Relaxed structures from a DFT study of Hf on Si's site near the interface of Hf0.5Zr0.5O2/SiO2 on Si(001)

They can include metastable forms and reference structures, such as a clean host or a free molecule. Learned potentials proposed many of the starting structures, and made any amorphous part.

A periodic cell (H4Hf18O130Si121Zr16), relaxed in r2SCAN:
289
Lattice="10.8885 0 0 0 10.8885 0 1.0861 -0.355 38.0228" pbc="T T T"
O 2.868 2.715 0.131
O 8.334 8.093 0.199
Si 4.038 3.851 0.285
Si 9.468 9.258 0.27
Si 1.603 1.72 0.407
Si 2.016 7.035 0.376
Si 4.122 9.367 0.397
Si 7.215 6.953 0.501
Si 7.522 1.786 0.557
Si 9.198 3.56 0.587
Si 0.258 8.136 1.533
Si 2.844 0.033 1.588
Si 5.688 2.771 1.637
Si 8.493 0.009 1.708
Si 3.039 5.45 1.719
Si 5.646 8.18 1.732
Si 0.115 2.749 1.843
Si 8.329 5.363 1.785
Si 4.29 1.358 2.951
Si 9.806 6.772 2.978
Si 1.553 9.514 2.981
Si 7.049 9.554 3.032
Si 1.576 4.138 3.059
Si 6.947 4.082 3.144
Si 4.362 6.786 3.118
Si 9.802 1.276 3.182
Si 8.424 8.142 4.343
Si 5.645 0.008 4.362
Si 2.949 2.714 4.352
Si 8.367 2.684 4.426
Si 0.232 5.47 4.423
Si 2.932 8.17 4.37
Si 5.667 5.446 4.517
Si 0.278 10.815 4.474
Si 4.308 9.521 5.742
Si 1.632 1.348 5.765
Si 7 1.336 5.761
Si 4.273 4.053 5.777
Si 9.755 4.068 5.754
Si 1.589 6.821 5.761
Si 7.084 6.814 5.78
Si 9.756 9.467 5.767
Si 2.976 -0.005 7.136
Si 8.382 -0.038 7.081
Si 0.239 2.702 7.104
Si 5.656 2.701 7.115
Si 2.93 5.442 7.105
Si 8.417 5.426 7.139
Si 0.226 8.131 7.138
Si 5.688 8.166 7.108
Si 9.745 1.321 8.433
Si 4.336 1.352 8.507
Si 1.59 4.082 8.467
Si 7.026 4.052 8.464
Si 4.32 6.779 8.451
Si 9.772 6.775 8.515
Si 1.595 9.5 8.466
Si 7.052 9.517 8.479
Si 5.717 -0.007 9.846
Si 11.089 -0.048 9.794
Si 8.377 2.662 9.8
Si 2.976 2.753 9.824
Si 5.666 5.411 9.817
Si 2.979 8.149 9.813
Si 8.395 8.147 9.849
Si 11.129 5.406 9.86
Si 1.584 1.343 11.062
Si 9.722 4.013 11.145
Si 7.059 1.334 11.249
Si 4.347 4.079 11.248
Si 1.631 6.786 11.179
Si 7.007 6.773 11.171
Si 4.367 9.501 11.166
Si 9.746 9.509 11.226
Si 2.989 0.048 12.391
Si 11.088 2.612 12.435
Si 8.354 5.377 12.481
Si 11.156 8.14 12.525
Si 8.374 -0.057 12.645
Si 5.71 2.701 12.627
Si 3.002 5.489 12.588
Si 5.694 8.134 12.577
Si 1.575 4.007 13.694
Si 1.696 9.562 13.741
Si 9.759 6.722 13.778
Si 4.316 1.29 13.905
Si 9.8 1.284 13.941
Si 7.051 4.087 13.998
Si 4.297 6.885 14.041
Si 7.033 9.449 14.046
Si 10.959 5.153 15.017
Si 2.671 2.495 15.068
Si 0.594 0.151 15.16
Si 8.745 2.943 15.199
Si 8.287 7.792 15.24
Si 3.355 8.773 15.195
Si 5.17 10.379 15.182
Si 5.908 5.734 15.298
O 1.602 1.368 15.566
O 9.886 4.048 15.649
O 7.117 6.754 15.727
H 0.867 5.833 16.062
O 3.085 3.258 16.443
H 5.467 -0.094 16.584
O 8.164 2.236 16.558
O 9.171 8.113 16.574
O 11.285 10.265 16.592
O 5.196 5.332 16.708
O 2.64 8.736 16.698
Si 1.384 9.365 17.534
O 10.062 5.883 17.807
Si 9.884 7.496 17.899
Si 2.601 3.36 17.986
Si 7.903 2.736 18.075
O 6.506 3.548 18.071
O 1.095 3.997 18.082
O 11.358 8.153 18.082
Si 5.335 4.66 18.164
O 9.272 3.49 18.54
O 3.848 4.191 18.648
Si 10.528 4.548 18.608
O 2.601 1.9 18.661
O 1.975 10.242 18.764
O 7.575 1.48 19.032
O 8.958 7.858 19.162
O 5.895 5.684 19.288
Si 1.993 0.745 19.605
O 11.337 1.18 19.933
O 6.67 10.059 20.091
O 10.727 4.923 20.164
Si 7.463 0.585 20.354
O 9.031 0.124 20.649
Si 6.386 5.401 20.807
O 2.825 0.632 20.982
Hf 9.071 8.537 20.977
Si 10.298 1.082 21.142
O 7.837 4.757 21.059
O 6.416 6.923 21.442
O 10.765 9.143 21.371
O 5.32 4.368 21.5
Hf 5.857 8.961 21.533
O 6.965 1.285 21.697
O 3.233 5.86 21.739
O 9.946 2.534 21.833
Zr 9.736 4.677 21.806
O 4.01 8.349 22.016
O 9.281 6.842 22.113
O 2.933 3.214 22.221
Si 3.917 4.484 22.26
O 1.439 7.644 22.406
O 7.638 8.956 22.434
O 10.859 0.377 22.483
Si 2.942 7.241 22.517
O 5.107 10.54 22.691
Hf 3.203 1.135 22.866
O 11.304 4.858 23.186
Zr 11.546 9.328 23.224
Zr 7.615 6.872 23.39
O 2.484 10.072 23.436
Hf 6.512 0.953 23.648
O 1.564 1.902 23.748
O 4.903 2.114 23.742
O 6.475 5.223 23.83
O 3.83 4.73 23.908
Hf 10.392 1.665 24.04
O 8.36 2.082 24.026
O 8.865 4.979 23.968
O 5.795 7.764 24.078
Hf 1.868 3.892 24.225
O 3.302 7.289 24.185
Zr 4.348 9.327 24.282
Zr 10.429 6.088 24.826
O 11.425 7.925 24.829
O 10.597 -0.137 24.859
O 8.725 7.551 24.913
O 6.223 10.22 24.939
Zr 7.499 3.747 25.009
Hf 5.025 6.057 25.027
O 3.71 0.425 25.216
O 10.993 3.181 25.334
O 1.396 5.543 25.533
O 6.578 1.732 25.665
O 5.607 4.15 25.896
Zr 4.579 2.328 26.022
O 2.701 3.082 25.965
Hf 2.116 7.385 26.104
O 3.68 8.823 26.181
O 6.684 6.357 26.383
O 3.762 6.095 26.603
O 8.614 9.786 26.64
O 9.787 6.051 26.708
Zr 6.794 -0.214 26.838
O 7.99 3.799 26.94
Hf 8.285 7.636 26.904
Hf 10.502 10.51 26.884
O 1.45 0.857 26.979
O 1.233 9.185 27.005
O 9.929 1.548 27.123
Zr 2.998 10.53 27.052
Hf 0.915 2.792 27.221
O 4.777 0.776 27.491
O 6.496 8.815 27.67
Zr 6.463 4.926 27.889
O 4.959 3.4 28.187
O 1.852 6.922 28.153
O 9.909 7.954 28.202
O 7.338 1.121 28.287
O 10.388 3.977 28.297
O 2.267 3.784 28.416
Hf 8.858 2.57 28.464
Zr 3.276 5.543 28.566
O 7.979 6.177 28.617
Hf 9.915 5.898 28.877
O 5.181 6.344 28.948
O 2.741 9.732 29.027
O 10.565 10.392 28.977
Zr 11.66 8.566 29.115
Zr 5.645 1.816 29.303
O 0.887 1.911 29.461
O 7.241 3.492 29.474
Hf 5.759 8.29 29.487
O 5.441 10.459 29.803
O 3.727 1.501 29.967
O 11.066 6.942 30.248
Hf 2.35 2.954 30.309
O 9.228 1.943 30.366
O 2.967 5.063 30.479
O 7.355 8.152 30.492
Hf 3.63 10.371 30.641
Zr 10.854 0.54 30.702
O 9.502 4.721 30.828
O 4.393 8.448 30.985
O 11.713 9.394 31.029
O 5.786 2.577 31.331
Zr 7.875 3.285 31.495
O 1.963 0.879 31.701
O 1.011 3.721 31.708
Si 10.538 4.529 32.044
Si 7.68 8.421 32.051
O 3.428 3.338 32.225
O 7.058 5 32.168
O 9.141 7.872 32.336
Hf 11.13 7.874 32.262
O 9.842 0.178 32.416
O 2.366 7.222 32.353
O 7.44 9.983 32.36
Si 4.8 2.611 32.628
Zr 2.475 5.184 32.567
O 7.723 1.732 32.719
O 11.185 5.822 32.75
O 3.202 9.844 32.789
O 6.471 7.637 32.901
Si 8.35 0.28 33.015
O 4.279 1.105 32.991
Si 2.751 0.486 33.09
O 9.733 3.595 33.143
O 4.712 5.962 33.067
Hf 4.034 7.956 33.056
Si 6.357 5.977 33.212
O 5.424 3.337 33.947
O 11.189 8.736 34.044
O 1.926 0.781 34.409
O 2.412 5.215 34.527
O 8.181 0.071 34.63
O 7.174 5.848 34.616
Si 9.962 3.438 34.803
O 3.387 7.635 34.916
O 11.489 2.882 35.14
O 8.769 2.506 35.332
O 9.249 7.471 35.344
O 3.465 2.566 35.418
O 9.626 4.911 35.363
Si 1.941 1.966 35.527
Si 5.091 2.825 35.475
Si 2.424 6.471 35.548
Si 10.742 8.15 35.469
O 6.17 1.595 35.639
Si 8.481 6.062 35.569
Si 7.778 1.252 35.653
O 11.806 6.99 35.847
O 5.425 3.841 36.706
O 10.798 9.242 36.699
O 1.858 1.276 36.991
O 2.865 5.885 36.998
O 8.153 0.778 37.141
O 7.869 5.984 37.071
H 5.859 9.576 37.207
H 10.771 3.629 37.282
O 4.127 7.873 37.95

A periodic cell (H4Hf18O130Si121Zr16), relaxed in r2SCAN:
289
Lattice="10.8885 0 0 0 10.8885 0 1.0861 -0.355 38.0228" pbc="T T T"
O 2.863 2.764 0.143
O 8.327 8.14 0.19
Si 9.472 9.296 0.243
Si 4.045 3.889 0.275
Si 1.607 1.761 0.426
Si 2.018 7.074 0.378
Si 4.116 9.411 0.384
Si 7.215 6.996 0.496
Si 7.528 1.83 0.562
Si 9.204 3.613 0.584
Si 0.262 8.191 1.524
Si 2.856 0.083 1.593
Si 5.697 2.827 1.637
Si 8.515 0.059 1.7
Si 3.058 5.503 1.715
Si 5.651 8.239 1.721
Si 0.121 2.811 1.846
Si 8.339 5.419 1.784
Si 4.297 1.42 2.952
Si 9.811 6.838 2.975
Si 1.554 9.574 2.978
Si 7.056 9.618 3.02
Si 6.952 4.147 3.143
Si 1.585 4.205 3.055
Si 4.37 6.851 3.114
Si 9.808 1.339 3.181
Si 8.431 8.216 4.337
Si 5.661 0.079 4.357
Si 2.958 2.788 4.351
Si 8.376 2.755 4.423
Si 0.245 5.545 4.418
Si 2.941 8.241 4.364
Si 0.291 0 4.472
Si 5.679 5.521 4.514
Si 9.765 4.148 5.748
Si 4.316 9.6 5.734
Si 1.639 1.429 5.763
Si 7.007 1.415 5.759
Si 4.28 4.137 5.774
Si 1.597 6.902 5.758
Si 7.093 6.895 5.778
Si 9.763 9.548 5.761
Si 2.99 0.082 7.13
Si 8.398 0.051 7.079
Si 0.251 2.792 7.102
Si 5.666 2.789 7.11
Si 2.944 5.535 7.104
Si 8.431 5.514 7.133
Si 0.238 8.222 7.132
Si 5.7 8.255 7.105
Si 9.752 1.421 8.433
Si 4.344 1.447 8.502
Si 7.035 4.147 8.456
Si 1.601 4.181 8.463
Si 4.33 6.88 8.454
Si 9.783 6.873 8.507
Si 1.603 9.599 8.46
Si 7.062 9.614 8.474
Si 5.737 0.103 9.839
Si 11.105 0.061 9.79
Si 8.383 2.768 9.801
Si 2.99 2.858 9.819
Si 5.683 5.51 9.813
Si 8.41 8.25 9.841
Si 2.993 8.264 9.811
Si 11.14 5.51 9.853
Si 1.592 1.462 11.062
Si 9.729 4.126 11.142
Si 4.369 4.177 11.246
Si 1.643 6.897 11.165
Si 7.027 6.875 11.162
Si 4.382 9.63 11.162
Si 9.751 9.628 11.215
Si 7.059 1.452 11.258
Si 3.028 0.208 12.392
Si 11.09 2.732 12.436
Si 8.368 5.488 12.491
Si 5.713 8.249 12.549
Si 11.171 8.266 12.498
Si 8.385 0.07 12.642
Si 3.018 5.593 12.561
Si 5.722 2.817 12.663
Si 1.582 4.135 13.679
Si 1.716 9.706 13.683
Si 9.777 6.858 13.76
Si 4.306 1.45 13.977
Si 9.793 1.426 13.954
Si 7.072 4.207 14.037
Si 4.319 6.988 13.995
Si 7.024 9.582 14.023
Si 10.996 5.311 15.003
Si 0.613 0.29 15.105
Si 2.633 2.68 15.145
Si 3.353 8.854 15.115
Si 8.288 7.935 15.193
Si 5.155 10.482 15.184
Si 8.787 3.099 15.262
Si 5.918 5.877 15.303
O 1.598 1.5 15.599
O 9.944 4.202 15.653
O 7.133 6.897 15.713
H 0.929 5.976 16.041
O 2.894 3.542 16.51
O 9.187 8.262 16.52
O 11.271 10.322 16.48
H 5.464 -0.054 16.6
O 2.583 8.702 16.578
O 8.275 2.472 16.684
O 5.202 5.539 16.736
Si 1.393 9.445 17.408
O 10.143 6.037 17.784
Si 9.887 7.655 17.838
Si 2.634 3.58 18.111
O 6.7 3.955 18.129
O 11.341 8.326 18.093
Si 8.008 3.003 18.192
Si 5.408 4.922 18.208
O 1.192 4.287 18.494
O 2.105 10.375 18.509
O 2.656 2.07 18.652
O 9.411 3.685 18.725
O 3.968 4.335 18.692
Si 10.571 4.846 18.801
O 7.522 1.798 19.127
O 8.949 7.908 19.116
O 5.868 5.996 19.357
Si 2.088 0.797 19.456
O 11.433 1.154 19.835
O 6.563 10.28 19.917
Si 7.501 0.678 20.287
O 10.504 5.506 20.335
O 9.063 0.223 20.397
O 2.934 0.484 20.775
Si 6.554 5.684 20.792
O 8.017 5.02 20.855
Hf 9.273 7.171 20.887
Si 10.356 0.944 20.996
O 6.991 7.23 21.343
Hf 5.849 9.17 21.365
O 7.01 1.228 21.715
O 3.558 2.983 21.723
O 5.52 4.865 21.71
O 3.056 5.677 21.672
O 10.034 2.37 21.776
O 4.204 8.073 21.835
O 1.489 7.786 21.906
O 9.866 8.642 21.918
Zr 9.692 4.345 22.104
Si 4.009 4.441 22.14
O 10.928 0.16 22.291
Si 2.907 7.172 22.296
Hf 3.315 1.105 22.602
O 4.928 10.512 22.596
O 9.203 6.299 22.825
O 7.188 9.364 22.796
O 11.391 4.749 23.109
Zr 11.445 9.141 23.105
O 2.436 9.974 23.267
O 1.681 2.017 23.415
Hf 6.668 0.56 23.599
Zr 7.439 7.328 23.576
O 5.029 1.871 23.746
O 3.843 4.528 23.809
Hf 10.499 1.498 23.925
O 8.469 1.564 24.037
O 3.069 7.224 23.973
O 9.166 4.063 24.06
O 6.883 5.318 24.088
O 5.575 7.584 24.244
Zr 4.149 9.23 24.192
Hf 1.852 3.845 24.368
O 11.346 7.722 24.657
Zr 10.217 5.962 24.783
O 10.729 10.628 24.808
Zr 7.528 3.406 25.077
Hf 5.088 5.782 25.073
O 8.647 7.575 25.07
O 5.978 10.065 25.052
O 3.54 0.268 25.181
O 11.142 2.849 25.343
O 6.659 1.522 25.645
O 1.185 5.399 25.565
Zr 4.55 2.056 25.754
O 5.599 3.915 25.899
O 2.753 2.955 25.998
Hf 2.026 7.242 26.018
O 3.555 8.672 26.093
O 3.661 5.939 26.485
O 6.57 6.274 26.555
O 9.622 5.912 26.678
O 8.572 9.715 26.67
Hf 10.477 10.398 26.844
O 1.16 9.024 26.943
Zr 6.743 10.588 26.867
O 7.954 3.647 26.982
Zr 2.98 10.384 27.022
O 1.431 0.697 27.055
Hf 8.198 7.549 27.056
O 9.906 1.416 27.165
Hf 0.914 2.623 27.284
O 4.723 0.743 27.431
O 6.464 8.737 27.729
Zr 6.472 4.841 27.999
O 1.812 6.781 28.086
O 9.893 7.812 28.2
O 7.252 1.052 28.33
O 10.364 3.849 28.29
O 2.227 3.68 28.424
Hf 8.84 2.431 28.5
O 4.887 3.56 28.485
Zr 3.296 5.419 28.54
O 7.985 6.062 28.731
Hf 9.931 5.768 28.881
O 5.123 6.329 28.961
O 2.745 9.569 28.984
O 10.569 10.256 28.959
Zr 11.675 8.439 29.073
Zr 5.567 1.795 29.309
O 0.868 1.812 29.486
O 7.266 3.398 29.519
Hf 5.684 8.256 29.532
O 5.34 10.393 29.8
O 3.67 1.421 29.977
O 11.068 6.85 30.241
Hf 2.322 2.903 30.321
O 9.223 1.816 30.395
O 2.853 5.039 30.455
O 7.315 8.134 30.493
Hf 3.523 10.284 30.639
Zr 10.844 0.419 30.694
O 9.527 4.615 30.833
O 4.34 8.402 31.039
O 0.905 9.303 30.997
O 5.804 2.446 31.355
Zr 7.885 3.196 31.522
O 1.938 0.805 31.727
O 1.019 3.627 31.772
Si 7.676 8.361 32.049
Si 10.549 4.455 32.065
O 3.473 3.319 32.173
O 7.043 4.914 32.177
Hf 11.139 7.806 32.242
O 9.144 7.81 32.295
O 9.849 0.054 32.422
O 2.363 7.167 32.39
O 7.433 9.911 32.418
Si 4.802 2.548 32.632
Zr 2.488 5.135 32.578
O 11.188 5.764 32.746
O 7.761 1.659 32.762
O 3.184 9.795 32.834
O 6.474 7.563 32.895
O 4.241 1.076 33.044
Si 8.369 0.198 33.051
Si 2.728 0.435 33.122
O 4.702 5.909 33.082
Hf 4.03 7.914 33.088
O 9.721 3.555 33.171
Si 6.35 5.908 33.214
O 5.423 3.293 33.944
O 11.184 8.684 34.019
O 1.902 0.753 34.439
O 2.396 5.181 34.546
O 7.17 5.796 34.62
O 8.207 0.026 34.674
Si 9.955 3.414 34.828
O 3.374 7.602 34.944
O 11.482 2.864 35.164
O 9.236 7.452 35.331
O 3.462 2.543 35.427
O 8.762 2.484 35.358
O 9.617 4.89 35.384
Si 1.936 1.948 35.543
Si 5.09 2.796 35.475
Si 10.732 8.127 35.453
O 6.167 1.565 35.647
Si 8.471 6.043 35.571
Si 2.402 6.441 35.561
Si 7.777 1.224 35.67
O 11.784 6.965 35.857
O 5.432 3.835 36.688
O 10.796 9.244 36.664
O 1.857 1.28 37.018
O 2.852 5.888 37.023
O 7.862 6.002 37.078
O 8.14 0.781 37.172
H 5.844 9.621 37.189
H 10.787 3.689 37.286
O 4.121 7.914 37.94

A periodic cell (H4Hf18O130Si121Zr16), relaxed in r2SCAN:
289
Lattice="10.8885 0 0 0 10.8885 0 1.0861 -0.355 38.0228" pbc="T T T"
O 2.881 2.742 0.151
O 8.342 8.127 0.188
Si 9.493 9.276 0.246
Si 4.063 3.866 0.286
Si 1.624 1.741 0.44
Si 2.036 7.055 0.367
Si 4.13 9.398 0.407
Si 7.233 6.98 0.502
Si 7.543 1.819 0.588
Si 9.219 3.601 0.608
Si 0.279 8.168 1.535
Si 2.869 0.067 1.62
Si 8.532 0.039 1.712
Si 5.71 2.812 1.664
Si 3.069 5.485 1.72
Si 5.668 8.22 1.738
Si 8.351 5.409 1.807
Si 0.139 2.794 1.863
Si 4.309 1.406 2.983
Si 9.824 6.827 3.003
Si 1.564 9.555 3
Si 7.073 9.602 3.043
Si 1.6 4.19 3.077
Si 4.379 6.835 3.128
Si 9.821 1.323 3.199
Si 6.963 4.137 3.168
Si 5.676 0.064 4.388
Si 8.389 2.742 4.447
Si 2.97 2.775 4.384
Si 0.26 5.53 4.448
Si 2.954 8.225 4.389
Si 8.445 8.205 4.374
Si 0.301 -0.016 4.497
Si 5.687 5.51 4.54
Si 1.647 1.413 5.797
Si 7.021 1.405 5.792
Si 4.293 4.127 5.809
Si 9.775 4.133 5.781
Si 1.612 6.889 5.792
Si 7.099 6.88 5.814
Si 9.777 9.542 5.803
Si 4.327 9.585 5.767
Si 8.411 0.049 7.124
Si 0.259 2.776 7.142
Si 5.682 2.783 7.148
Si 2.958 5.524 7.147
Si 5.707 8.243 7.147
Si 2.999 0.066 7.167
Si 8.439 5.497 7.171
Si 0.254 8.21 7.173
Si 4.354 1.439 8.533
Si 9.762 1.415 8.495
Si 7.048 4.134 8.512
Si 1.604 4.171 8.501
Si 4.341 6.867 8.508
Si 9.79 6.862 8.545
Si 1.619 9.582 8.513
Si 7.075 9.604 8.513
Si 11.109 0.037 9.846
Si 5.746 0.096 9.871
Si 2.996 2.848 9.85
Si 8.399 2.769 9.878
Si 5.706 5.51 9.874
Si 11.142 5.501 9.897
Si 3.001 8.241 9.88
Si 8.423 8.242 9.886
Si 1.598 1.453 11.095
Si 9.733 4.155 11.227
Si 1.623 6.879 11.236
Si 7.051 6.885 11.235
Si 4.412 9.618 11.206
Si 7.073 1.42 11.311
Si 4.367 4.174 11.278
Si 9.76 9.597 11.287
Si 3.028 0.175 12.409
Si 11.099 2.723 12.474
Si 8.401 5.549 12.611
Si 3.014 5.579 12.613
Si 11.155 8.232 12.611
Si 5.757 8.273 12.629
Si 8.385 0.022 12.719
Si 5.729 2.812 12.673
Si 1.592 4.101 13.737
Si 1.723 9.691 13.734
Si 4.333 1.405 13.953
Si 9.796 1.405 13.978
Si 7.054 4.217 14.048
Si 9.793 6.884 14.008
Si 4.306 7.026 14.009
Si 7.09 9.534 14.193
Si 2.665 2.58 15.119
Si 11.017 5.238 15.113
Si 0.594 0.25 15.15
Si 8.746 3.07 15.248
Si 3.378 8.9 15.184
Si 5.188 10.497 15.225
Si 5.864 5.876 15.294
O 1.61 1.438 15.632
Si 8.3 7.89 15.576
O 9.924 4.13 15.694
O 7.075 6.836 15.838
H 0.967 5.836 16.174
O 3.057 3.372 16.483
O 11.225 10.271 16.522
H 5.425 0.018 16.64
O 8.136 2.428 16.624
O 4.978 5.535 16.63
O 2.668 8.862 16.687
O 8.952 8.107 17.087
Si 1.357 9.425 17.477
O 6.684 4.152 17.939
O 10.115 5.872 17.872
Si 2.646 3.443 18.044
O 0.545 8.15 18.016
Si 7.87 3.061 18.093
Si 5.291 4.964 18.099
Si 9.978 7.459 18.202
O 1.155 4.072 18.258
O 2.638 1.96 18.66
O 9.328 3.526 18.661
O 3.932 4.253 18.67
O 1.849 10.337 18.72
Si 10.571 4.589 18.768
O 7.186 1.97 19.047
O 5.655 6.133 19.184
Si 1.941 0.828 19.564
O 9.647 7.562 19.788
O 11.327 1.33 19.968
O 6.308 10.576 19.985
O 8.851 0.503 20.337
Si 7.284 0.958 20.282
O 10.729 5.052 20.306
Si 6.278 5.836 20.646
O 7.563 4.863 20.693
O 2.819 0.606 20.889
Si 10.144 1.151 21.036
O 6.599 7.323 21.294
Hf 5.68 9.251 21.256
Hf 10.447 6.665 21.4
O 5.216 4.952 21.502
O 2.847 5.886 21.62
O 6.919 1.68 21.703
O 3.939 8.311 21.744
O 9.783 2.527 21.894
O 1.222 7.861 21.877
O 3.048 3.252 22.108
Si 3.791 4.665 22.153
O 10.603 0.213 22.292
Si 2.729 7.364 22.259
Zr 8.198 3.945 22.357
O 9.647 8.384 22.521
O 8.891 5.996 22.589
O 7.148 9.641 22.561
O 4.836 10.576 22.6
Hf 3.118 1.089 22.761
O 11.41 5.22 23.132
Zr 7.775 7.747 23.137
Zr 11.253 9.354 23.344
O 2.301 10.026 23.299
O 1.427 1.976 23.411
Hf 6.489 0.681 23.556
O 4.857 1.94 23.741
O 6.722 4.434 23.717
O 3.787 4.857 23.805
Hf 10.339 1.694 23.9
O 8.267 1.757 23.943
O 2.943 7.434 23.901
O 5.748 7.474 24.011
Hf 1.798 3.955 24.098
Zr 4.17 9.206 24.16
O 9.153 4.087 24.254
Zr 10.2 5.9 24.743
O 11.292 7.807 24.731
O 10.594 -0.123 24.805
O 8.567 7.393 24.929
Hf 5.25 5.76 25.012
O 6.005 10.031 24.958
O 3.52 0.282 25.123
O 11.117 3.008 25.269
Zr 7.525 3.304 25.283
O 6.573 1.461 25.617
O 1.235 5.427 25.56
Zr 4.465 2.113 25.776
O 2.718 3.042 25.793
O 5.597 3.889 26.005
Hf 2.032 7.26 25.952
O 3.586 8.717 26.06
O 3.788 6.035 26.36
O 6.732 6.112 26.429
O 8.573 9.704 26.575
O 9.68 5.917 26.704
Zr 6.724 10.544 26.831
Hf 8.247 7.508 26.939
O 1.161 9.102 26.909
Hf 10.453 10.458 26.869
O 1.424 0.785 26.985
Zr 2.944 10.408 26.99
O 9.884 1.493 27.075
Hf 0.917 2.725 27.139
O 7.976 3.647 27.165
O 4.687 0.751 27.409
O 6.484 8.672 27.647
O 1.887 6.845 28.033
Zr 6.495 4.824 28.069
O 9.901 7.849 28.155
O 7.291 1.024 28.276
O 2.295 3.664 28.307
O 10.41 3.858 28.297
Zr 3.314 5.442 28.447
Hf 8.911 2.411 28.567
O 4.916 3.538 28.551
O 7.98 6.109 28.729
Hf 9.924 5.781 28.858
O 5.147 6.333 28.899
O 10.559 10.309 28.942
Zr 11.671 8.456 29.031
O 2.723 9.619 28.959
Zr 5.615 1.765 29.315
O 0.876 1.831 29.499
Hf 5.732 8.255 29.491
O 7.3 3.35 29.569
O 5.367 10.373 29.729
O 3.707 1.408 29.978
Hf 2.365 2.92 30.235
O 11.089 6.854 30.188
O 2.853 5.062 30.354
O 9.243 1.782 30.456
O 7.345 8.169 30.48
Hf 3.546 10.278 30.609
Zr 10.888 0.426 30.72
O 9.549 4.59 30.823
O 4.373 8.397 30.989
O 0.901 9.297 30.965
O 5.855 2.382 31.374
Zr 7.916 3.169 31.568
O 1.962 0.777 31.723
O 1.076 3.628 31.727
Si 10.594 4.434 32.036
Si 7.708 8.362 32.04
O 3.537 3.346 32.086
O 7.071 4.902 32.178
Hf 11.164 7.795 32.22
O 2.396 7.168 32.345
O 9.17 7.789 32.272
O 7.481 9.907 32.434
O 9.901 0.046 32.454
Zr 2.53 5.137 32.526
Si 4.822 2.547 32.62
O 11.227 5.755 32.702
O 7.807 1.645 32.819
O 3.233 9.79 32.808
O 6.502 7.558 32.874
O 4.732 5.905 33.047
Si 8.421 0.183 33.085
Si 2.749 0.419 33.118
O 4.24 1.095 33.055
Hf 4.064 7.908 33.056
O 9.783 3.535 33.16
Si 6.379 5.904 33.205
O 5.427 3.297 33.938
O 11.208 8.661 34.002
O 1.925 0.726 34.44
O 2.434 5.177 34.495
O 7.19 5.798 34.617
O 8.255 0 34.706
Si 9.997 3.4 34.825
O 3.407 7.591 34.906
O 11.522 2.851 35.17
O 9.264 7.438 35.323
O 3.488 2.521 35.431
O 8.807 2.468 35.356
O 9.641 4.878 35.365
Si 10.763 8.107 35.443
Si 1.965 1.921 35.55
Si 5.115 2.783 35.472
Si 2.439 6.426 35.53
O 6.203 1.558 35.623
Si 8.497 6.031 35.57
Si 7.812 1.217 35.677
O 11.818 6.941 35.825
O 5.454 3.809 36.696
O 10.831 9.213 36.663
O 1.883 1.255 37.024
O 2.891 5.883 36.995
O 7.894 5.984 37.077
O 8.152 0.792 37.188
H 5.859 9.618 37.217
H 10.79 3.674 37.303
O 4.137 7.904 37.947
